| Formula | System | Method | Remark | Result |
|---|---|---|---|---|
| gaseous (hexafluoroacetylacetonato)(vinyltrimethylsilane)copper (Cu(hfac)(vtms)) | Si atom (bonded to 4 C), isolated gas-phase molecule | r²SCAN+rVV10 | - | length of the shortest silicon–carbon bond 1.86 angstrom; distance from Si to its farthest bonded C neighbor 1.88 angstrom |
| distorted form of the adsorbate-free c-TaN(100) surface | Si atom (in C3H9Si; bonded to 3 C, and to N of the surface) of reacted SiHMe3 (split into C3H9Si (on N) and H (on Ta)), surface coverage 0.65 nm⁻² | r²SCAN+rVV10 | the thin slab distorts; the surface is metastable, as it has a lower form; other products may be lower | length of the shortest silicon–carbon bond 1.87 angstrom; distance from Si to its farthest bonded C neighbor 1.89 angstrom; silicon–nitrogen bond distance to the surface 1.78 angstrom; vertical distance above the highest heavy atom of the adsorbate-free surface 2.1 angstrom |
| Si(110) slab with every first-layer Si singly terminated by H | Si atom (in C3H9Si; bonded to 3 C, and to Si of the surface) of the adsorbed product of the step Si-H* + SiMe3(NMe2) → Si-SiMe3* + HNMe2, surface coverage 0.80 nm⁻² | r²SCAN+rVV10 | the product may have lower forms | length of the shortest silicon–carbon bond 1.87 angstrom; distance from Si to its farthest bonded C neighbor 1.88 angstrom; d(Si–Si) to the surface 2.40 angstrom; vertical distance above the highest heavy atom of the adsorbate-free surface 2.5 angstrom |